* LiPt₇ (Fm3̄m), after r2SCAN structural relaxation: r2SCAN + SOC + Boltzmann transport with a constant mean free path (remark: the same calculation in r2SCAN missed its lab check; the mean Hall coefficient's sign depends on the scattering that is assumed) low-field Hall coefficient R0 at T = 295 K -0.027 ×10⁻¹⁰ m³/C
* β-Ni3Sb (Fm-3m), r2SCAN structure: r2SCAN + SOC + Boltzmann transport with a constant mean free path (remark: the same calculation in r2SCAN missed its lab check; the lattice has imaginary phonons at 295 K in one or more functionals) low-field Hall coefficient R0 at T = 295 K 0.135 ×10⁻¹⁰ m³/C
* TiNi₂Cu (Pmmn), crystal structure from r2SCAN, cell edges a, c, b in order of increasing length: LAK + Boltzmann transport with a constant relaxation time (remark: the same calculation in r2SCAN missed its lab check on Hall coefficients for a constant mean free path; so anisotropic that a polycrystal's value can lie far from the mean) initial slope dρ_H/dB of the ordinary Hall resistivity for B ∥ a at 295 K (negative if electron-like) 3.59 ×10⁻¹⁰ m³/C, initial slope dρ_H/dB of the ordinary Hall resistivity for B ∥ b at 295 K (negative if electron-like) -0.746 ×10⁻¹⁰ m³/C, ordinary Hall resistivity per unit field ρH/B at 295 K for weak B along c (negative for electron-like conduction) 0.726 ×10⁻¹⁰ m³/C, orientation-averaged normal Hall coefficient at 295 K (low field, negative for n-type conduction) 1.19 ×10⁻¹⁰ m³/C
* Mg₃Pd (P6₃/mmc), after r2SCAN structural relaxation: PBEsol + Boltzmann transport with a constant mean free path (remark: the same calculation in r2SCAN missed its lab check; a component's sign depends on the scattering that is assumed) initial slope dρ_H/dB of the ordinary Hall resistivity for B ∥ a at 295 K (negative if electron-like) -0.252 ×10⁻¹⁰ m³/C, ordinary Hall resistivity per unit field ρH/B at 295 K for weak B along c (negative for electron-like conduction) 0.623 ×10⁻¹⁰ m³/C, orientation-averaged normal Hall coefficient at 295 K (low field, negative for n-type conduction) 0.040 ×10⁻¹⁰ m³/C
* Pd₅Al₃ (Pbam), r2SCAN-optimized geometry with lattice parameters c < a < b: r2SCAN + SOC + Boltzmann transport with a constant mean free path (remark: the same calculation in r2SCAN missed its lab check; a component's sign depends on the scattering that is assumed) initial slope dρ_H/dB of the ordinary Hall resistivity for B ∥ a at 295 K (negative if electron-like) -2.24 ×10⁻¹⁰ m³/C, initial slope dρ_H/dB of the ordinary Hall resistivity for B ∥ b at 295 K (negative if electron-like) -5.66 ×10⁻¹⁰ m³/C, ordinary Hall resistivity per unit field ρH/B at 295 K for weak B along c (negative for electron-like conduction) -4.48 ×10⁻¹⁰ m³/C, orientation-averaged normal Hall coefficient at 295 K (low field, negative for n-type conduction) -4.13 ×10⁻¹⁰ m³/C
* Pd15P2 (R-3), r2SCAN structure: PBEsol + Boltzmann transport with a constant relaxation time (remark: the same calculation in r2SCAN missed its lab check on Hall coefficients for a constant mean free path; the mean Hall coefficient's sign depends on the scattering that is assumed) initial slope dρ_H/dB of the ordinary Hall resistivity for B ∥ a at 295 K (negative if electron-like) -4.96 ×10⁻¹⁰ m³/C, ordinary Hall resistivity per unit field ρH/B at 295 K for weak B along c (negative for electron-like conduction) -5.40 ×10⁻¹⁰ m³/C, orientation-averaged normal Hall coefficient at 295 K (low field, negative for n-type conduction) -5.11 ×10⁻¹⁰ m³/C
* BaCuAs (P63/mmc), r2SCAN structure: r2SCAN + Boltzmann transport with a constant mean free path (remark: this method missed its lab check; without dispersion, so weakly bound layers or chains may lie too far apart; its Fermi surface is small, so slight doping could change this greatly; it has a gap, or nearly one, in some functional, so may be no metal; the mean Hall coefficient's sign depends on the scattering that is assumed; the bands' parts of the mean Hall coefficient nearly cancel, so unequal scattering could change even its sign; so anisotropic that a polycrystal's value can lie far from the mean) initial slope dρ_H/dB of the ordinary Hall resistivity for B ∥ a at 295 K (negative if electron-like) -144 ×10⁻¹⁰ m³/C, ordinary Hall resistivity per unit field ρH/B at 295 K for weak B along c (negative for electron-like conduction) 111 ×10⁻¹⁰ m³/C, orientation-averaged normal Hall coefficient at 295 K (low field, negative for n-type conduction) -59.1 ×10⁻¹⁰ m³/C
* YRh3Si2 (Imma), r2SCAN structure, axes c < a < b: LAK + Boltzmann transport with a constant relaxation time (remark: the same calculation in r2SCAN missed its lab check on Hall coefficients for a constant mean free path; a component's sign depends on the scattering that is assumed; so anisotropic that a polycrystal's value can lie far from the mean) initial slope dρ_H/dB of the ordinary Hall resistivity for B ∥ a at 295 K (negative if electron-like) 12.8 ×10⁻¹⁰ m³/C, initial slope dρ_H/dB of the ordinary Hall resistivity for B ∥ b at 295 K (negative if electron-like) 27.8 ×10⁻¹⁰ m³/C, ordinary Hall resistivity per unit field ρH/B at 295 K for weak B along c (negative for electron-like conduction) 33.9 ×10⁻¹⁰ m³/C, orientation-averaged normal Hall coefficient at 295 K (low field, negative for n-type conduction) 24.8 ×10⁻¹⁰ m³/C